crystal, space group, case, method, result
SrN2, I4/mmm, -, PBE+D3(BJ), density of states within about 0.2 eV of the Fermi level 0.511 states/eV per atom; mean Fermi velocity 5.139 10⁵ m/s
MoVTe2Se2, P3m1, -, DFT (LDA), density of states within about 0.2 eV of the Fermi level 0.440 states/eV per atom; spin polarisation near the Fermi level -17.13 %; largest spin moment on one atom 0.557 μB
CoNi2Fe2, R3m, -, vdW-DF, density of states within about 0.2 eV of the Fermi level 1.101 states/eV per atom; spin polarisation near the Fermi level -63.59 %; largest spin moment on one atom 2.425 μB
WReSe3Te, P3m1, -, rSCAN, density of states within about 0.2 eV of the Fermi level 0.341 states/eV per atom; spin polarisation near the Fermi level 76.25 %; largest spin moment on one atom 0.810 μB
V2C, P-3m1, fixed Ta2C cell, DFT-PBEsol, density of states within about 0.2 eV of the Fermi level 1.025 states/eV per atom; mean Fermi velocity 1.553 10⁵ m/s
WMoReS6, -, "2D sheet, uniaxial ΔL/L0 = -1.2% along the in-plane direction orthogonal to a shortest lattice vector", DFT-PBEsol, "density of states within about 0.2 eV of the Fermi level 0.602 states/eV per atom; energy relative to the unstrained cell 1.418 meV/atom; uniaxial stress, positive in tension -1.077 N/m"
ScI2, Fm-3m, -, DFT (r2SCAN), density of states within about 0.2 eV of the Fermi level 1.968 states/eV per atom; mean Fermi velocity 1.318 10⁵ m/s
PdHgPb4, I422, [001] axis strained uniaxially by -2%, optB88-vdW, "density of states within about 0.2 eV of the Fermi level 0.408 states/eV per atom; energy relative to the unstrained cell 1.628 meV/atom; uniaxial stress, positive in tension -1.047 GPa"
ZrSi, Pnma, on the lattice of TiSi, DFT-PBE, density of states within about 0.2 eV of the Fermi level 0.218 states/eV per atom
TiPdGe, P4/nmm, fixed MoPdGe cell, DFT (LDA), density of states within about 0.2 eV of the Fermi level 0.819 states/eV per atom
ScB3N4, P-6m2, -, rVV10, density of states within about 0.2 eV of the Fermi level 0.194 states/eV per atom
Heusler Rh2CuSn, -, +2.4% equibiaxial strain in (001), DFT (r2SCAN), "density of states within about 0.2 eV of the Fermi level 0.358 states/eV per atom; mean Fermi velocity 5.666 10⁵ m/s; energy relative to the unstrained cell 9.893 meV/atom; mean in-plane stress, positive in tension 4.824 GPa"